DFT results

We ran PW6B95-D3(BJ)//ωB97X-D3(BJ) on the gas-phase reaction CrO₂Cl₂ + HN(CH₃)₂ → CrO₂(N(CH₃)₂)Cl + HCl (remark: the same calculation in ωB97M-V missed its lab check on activation energies) and found that its Δ‡H at 298 K (singlet PES, referenced to separated reactants) is 33.9 kJ/mol.

We ran ωB97M-V//ωB97X-D3(BJ) on the gas-phase abstraction Al(C2H5)3 + CF3 → Al(C2H4)(C2H5)2 + CHF3 (remark: this method missed its lab check on activation energies) and found that its ΔH‡ (298 K, doublet path, vs. separated reactants) is 7.2 kJ/mol.